Simulation summary

Within transition-state theory on r²SCAN+rVV10, the reaction OctSH → C8H17S* + H* (by S-H scission, on the surface's metal atoms; OctSH = 1-octanethiol) on bare TiN(100) (1.78 nm² cell, gas at 10 Pa) (remark: this method missed its lab check on sticking probabilities; a structure isn't fully relaxed; crowded by its periodic images) is found to have a kB T² d ln k/dT for the reaction from the adsorbed state at 250 °C of 0.53 eV, a log10(A / s⁻¹) for the reaction from the adsorbed state at 250 °C of 13.2, a lg(k/s⁻¹) for the reaction starting from the adsorbed state, 250 °C of 8.1, a log10 of the reverse rate constant in s⁻¹ at 250 °C of 3.5 and a lg of the reactive collision probability at the surface at 250 °C of 0.0.
Within transition-state theory on optB88-vdW//r²SCAN+rVV10, the reaction O-H* + HfCp2Cl2 → O-Hf(C5H5)2Cl* + HCl (HfCp2Cl2 = dichlorobis(cyclopentadienyl)hafnium) on amorphous SiO2 surface with an OH density of 4.1 nm⁻² (supercell area 1.45 nm², p_gas = 10 Pa) (remark: r2SCAN+rVV10 missed its lab check on sticking probabilities; a lower path may exist; one patch of a glass that a learned potential made; the adsorbed and transition states count from slightly different forms of the surface; the slab has a lower form) is found to have a kB T² d ln k/dT for the reaction from the adsorbed state at 250 °C of 0.95 eV and a lg(k/s⁻¹) for the reaction starting from the adsorbed state, 250 °C of 2.1.
Within transition-state theory on HSE06-D3(BJ)//r²SCAN+rVV10, the reaction Hf(NO3)4 → Hf(NO3)3* + NO3* on amorphous HfO2 surface with an OH density of 6.7 nm⁻² (supercell area 1.19 nm², p_gas = 10 Pa) (remark: r2SCAN+rVV10 missed its lab check on sticking probabilities; a higher saddle may lie on the way; a lower, reacted state exists; one patch of a glass that a learned potential made) is found to have a kB T² d ln k/dT for the reaction from the adsorbed state at 250 °C of 0.20 eV, a lg(k/s⁻¹) for the reaction starting from the adsorbed state, 250 °C of 11.9, a log10 of the reverse rate constant in s⁻¹ at 250 °C of 8.4 and a log10 of the forward turnover frequency in s⁻¹ at 250 °C, neglecting the reverse reaction of 4.0.
The reaction Ru(dmbd)(CO)3 → Ru(dmbd)(CO)2* + CO* (Ru(dmbd)(CO)3 = tricarbonyl(2,3-dimethylbutadiene)ruthenium) at a full inhibitor layer of ethanol (bound by EtOH → C2H5O* + ½ H2; 4.7 per nm²) on bare Cu(111) (1.48 nm² cell, gas at 10 Pa) was studied in transition-state theory on r²SCAN+rVV10 (remark: not checked against measurements; from a constrained structure, not a true saddle; the inhibitors move aside, over an unknown barrier; with estimated vibrations), where its kB T² d ln k/dT for the reaction from the adsorbed state at 250 °C equals 1.08 eV, its log10(A / s⁻¹) for the reaction from the adsorbed state at 250 °C equals 11.1, its lg(k/s⁻¹) for the reaction starting from the adsorbed state, 250 °C equals 0.7, its log10 of the reverse rate constant in s⁻¹ at 250 °C equals 12.1 and its log10 of the forward turnover frequency in s⁻¹ at 250 °C, neglecting the reverse reaction equals -10.0.
Within transition-state theory on rev-vdW-DF2//r²SCAN+rVV10, the reaction O-H* + Si(nPr)(OMe)3 → O-Si(nPr)(OMe)2* + MeOH (Si(nPr)(OMe)3 = trimethoxy(propyl)silane) on amorphous Ta2O5 surface with an OH density of 4.7 nm⁻² (supercell area 1.27 nm², p_gas = 10 Pa) (remark: this method missed its lab check on sticking probabilities; one patch of a glass that a learned potential made; the saddle may be that of another motion; the slab has a lower form) is found to have a kB T² d ln k/dT for the reaction from the adsorbed state at 250 °C of 0.94 eV, a lg(k/s⁻¹) for the reaction starting from the adsorbed state, 250 °C of 4.0 and a lg of the reactive collision probability at the surface at 250 °C of -5.9.
The reaction O-H* + MoCl5 → O-MoCl4* + HCl on β-Si3N4(0001) with surface group densities of 6.0 nm⁻² (OH) and 6.0 nm⁻² (NH) (supercell area 1.50 nm², p_gas = 10 Pa) was studied in transition-state theory on optB88-vdW//r²SCAN+rVV10 (remark: r2SCAN+rVV10 missed its lab check on sticking probabilities; a higher saddle may lie on the way; includes a surface proton's move; the slab has a lower form), where its kB T² d ln k/dT for the reaction from the adsorbed state at 250 °C equals 1.48 eV and its lg(k/s⁻¹) for the reaction starting from the adsorbed state, 250 °C equals -1.1.
The reaction HfCp2Cl2 → Hf(C5H5)2Cl* + Cl* (HfCp2Cl2 = dichlorobis(cyclopentadienyl)hafnium) at a full inhibitor layer of acetic acid (bound by AcOH → C2H3O2* + ½ H2; 7.4 per nm²), less one molecule per cell, on clean (110) surface of tungsten (supercell area 1.48 nm², p_gas = 10 Pa) was studied in transition-state theory on r²SCAN+rVV10 (remark: not checked against measurements; from a constrained structure, not a true saddle; the inhibitors move aside, over an unknown barrier; with estimated vibrations), where its kB T² d ln k/dT for the reaction from the adsorbed state at 250 °C equals 1.75 eV, its log10(A / s⁻¹) for the reaction from the adsorbed state at 250 °C equals 12.0, its lg(k/s⁻¹) for the reaction starting from the adsorbed state, 250 °C equals -4.9 and its log10 of the forward turnover frequency in s⁻¹ at 250 °C, neglecting the reverse reaction equals -15.4.
Within transition-state theory on HSE06-D3(BJ)//r²SCAN+rVV10, the reaction Hacac → acac* + H* (by O-H scission; Hacac = acetylacetone (enol)) on amorphous WO3 slab with a surface OH density of 4.1 per nm², modeling the native oxide on tungsten (supercell area 1.46 nm², p_gas = 10 Pa) (remark: r2SCAN+rVV10 missed its lab check on sticking probabilities; from a constrained structure, not a true saddle; one patch of a glass that a learned potential made; with estimated vibrations) is found to have a kB T² d ln k/dT for the reaction from the adsorbed state at 250 °C of 0.82 eV, a lg(k/s⁻¹) for the reaction starting from the adsorbed state, 250 °C of 5.1, a log10 of the reverse rate constant in s⁻¹ at 250 °C of 4.1 and a log10 of the forward turnover frequency in s⁻¹ at 250 °C, neglecting the reverse reaction of -0.3.
Within transition-state theory on ωB97M-V//r²SCAN+rVV10, the reaction [C6H6N]* + Ru(tmm)(CO)3 → [C6H6N]Ru(tmm)(CO)2* + CO (Ru(tmm)(CO)3 = tricarbonyl(trimethylenemethane)ruthenium) at a full inhibitor layer of aniline (bound by aniline + OH* → C6H6N* + H2O; 4.5 per nm²), less one molecule per cell, on amorphous Al2O3 surface with an OH density of 7.2 nm⁻² (supercell area 1.11 nm², p_gas = 10 Pa) (remark: not checked against measurements; an unconfirmed saddle; one patch of a glass that a learned potential made; the slab has a lower form; with estimated vibrations) is found to have a kB T² d ln k/dT for the reaction from the adsorbed state at 250 °C of 1.51 eV, a lg(k/s⁻¹) for the reaction starting from the adsorbed state, 250 °C of -2.6, a log10 of the reverse rate constant in s⁻¹ at 250 °C of 7.6 and a lg of the reactive collision probability at the surface at 250 °C of -15.9.
Within transition-state theory on rev-vdW-DF2//r²SCAN+rVV10, the reaction Hf(OiPr)4 → C12H27HfO4* + H* (by C-H scission; Hf(OiPr)4 = tetraisopropoxohafnium) at a full inhibitor layer of aniline (bound by aniline → C6H6N* + ½ H2; 1.9 per nm²), less one molecule per cell, on clean (0001) surface of ruthenium (supercell area 1.57 nm², p_gas = 10 Pa) (remark: not checked against measurements; with estimated vibrations) is found to have a kB T² d ln k/dT for the reaction from the adsorbed state at 250 °C of 0.83 eV, a lg(k/s⁻¹) for the reaction starting from the adsorbed state, 250 °C of 5.1, a log10 of the reverse rate constant in s⁻¹ at 250 °C of 6.8 and a lg of the reactive collision probability at the surface at 250 °C of 0.0.
Within transition-state theory on optB88-vdW//r²SCAN+rVV10, the reaction MoCl5 → MoCl4* + Cl* at a full inhibitor layer of imidazole (bound by imidazole → C3H3N2* + ½ H2; 5.9 per nm²) on clean (110) surface of molybdenum (supercell area 1.54 nm², p_gas = 10 Pa) (remark: not checked against measurements; each molecule is taken to wait as the bound ion; the adsorbed precursor is ionized, so this holds only at about one per cell; with estimated vibrations) is found to have a kB T² d ln k/dT for the reaction from the adsorbed state at 400 °C of 2.01 eV, a lg(k/s⁻¹) for the reaction starting from the adsorbed state, 400 °C of -3.1 and a log10 of the forward turnover frequency in s⁻¹ at 400 °C, neglecting the reverse reaction of -3.1.
The reaction [C2H3O2]* + Hf(NMe2)4 → NMe2* + [C2H3O2]Hf(NMe2)3* (Hf(NMe2)4 = tetrakis(dimethylamido)hafnium) at a full inhibitor layer of acetic acid (bound by AcOH → C2H3O2* + H*; 3.2 per nm²) on bare C54-TiSi2(001) (1.57 nm² cell, gas at 10 Pa) was studied in transition-state theory on optB88-vdW//r²SCAN+rVV10 (remark: not checked against measurements; from a constrained structure, not a true saddle; the slab has a lower form; with estimated vibrations), where its kB T² d ln k/dT for the reaction from the adsorbed state at 250 °C equals 0.62 eV, its lg(k/s⁻¹) for the reaction starting from the adsorbed state, 250 °C equals 2.1, its log10 of the reverse rate constant in s⁻¹ at 250 °C equals 12.6 and its log10 of the forward turnover frequency in s⁻¹ at 250 °C, neglecting the reverse reaction equals -3.1.
The reaction HfI4 → HfI3* + I* on bare Co(0001) (0.84 nm² cell, gas at 10 Pa) was studied in transition-state theory on optB88-vdW//r²SCAN+rVV10 (remark: r2SCAN+rVV10 missed its lab check on sticking probabilities), where its kB T² d ln k/dT for the reaction from the adsorbed state at 250 °C equals 0.27 eV, its lg(k/s⁻¹) for the reaction starting from the adsorbed state, 250 °C equals 9.5, its log10 of the reverse rate constant in s⁻¹ at 250 °C equals 10.5 and its log10 of the forward turnover frequency in s⁻¹ at 250 °C, neglecting the reverse reaction equals 3.9.
Within transition-state theory on HSE06-D3(BJ)//r²SCAN+rVV10, the reaction Ge-H* + SiMe3(NMe2) → Ge-SiMe3* + HNMe2 (SiMe3(NMe2) = (dimethylamino)trimethylsilane) on Ge(100)-(2×1):H with one H per dimer atom (supercell area 1.28 nm², p_gas = 10 Pa) (remark: r2SCAN+rVV10 missed its lab check on sticking probabilities) is found to have a kB T² d ln k/dT for the reaction from the adsorbed state at 250 °C of 0.94 eV, a lg(k/s⁻¹) for the reaction starting from the adsorbed state, 250 °C of 1.9, a log10 of the reverse rate constant in s⁻¹ at 250 °C of 1.2 and a lg of the reactive collision probability at the surface at 250 °C of -10.3.